Computed values

- α-Al2O3 (R-3c), C on Al's site next to Cl on O's site, charge +1, spin 1/2, about C1 symmetry, nucleus: Al with 6 O at 1.83 to 1.97 Å, 2.71 Å from the atom with the most spin: DD-PBE0 on HSE06 geometries ²⁷Al quadrupolar coupling constant 2.15 MHz, Voronoi spin population of the atom 0.010 electrons